formula	system	functional	remark	⁴⁷Ti quadrupolar coupling constant [MHz]
rutile (titanium dioxide)	Cr(Ti) defect, charge -1, spin 3/2, about D2h symmetry, nucleus: Ti with 6 O at 1.89 to 2.00 Å, 2.91 Å from the atom with the most spin, mean of 2 alike	DD-PBE0 on HSE06 geometries	not checked against measurements	-17.5